Compound, Space group, System, Functional, Result
cubic LiZrRhSn, F-43m, -, HSE06, calculated smallest direct gap 2.331 eV
tetragonal ordered Cs0.8K0.2Au, P4/mmm, -, HSE06, calculated smallest direct gap 1.448 eV; hole mass (harmonic mean over directions) 0.159 m_e
TiP2O6F2, P-3m1, "sheet, 1 layer", mTASK, electron effective mass 1.14 electron masses
Ti2Pd3, Cmcm, "(100) surface, 21.1 Å film", PBEsol, calculated band gap 0.00 eV
tetragonal magnesium selenate, I-4, "vanadium dopant on a selenium site, site fraction 1/8", r2SCAN, substitution energy -3.94 eV
LiLuSTe, P3m1, "(11-20) surface, 8.2 Å film", r2SCAN+D3(BJ)+SOC, surface energy 0.72 J/m²
Ga6N2PAs3, P1, "neutral Ga vacancy (site 5 of 6), 24-atom cell, from the pure elements", MACE-MPA-0 (machine-learned potential), formation energy 1.83 eV
hexagonal La2GaAl2Ge (11-20), P-6m2, 8.6-Å-thick slab, r2SCAN, density of states within about 0.2 eV of the Fermi level 0.686 states/eV per atom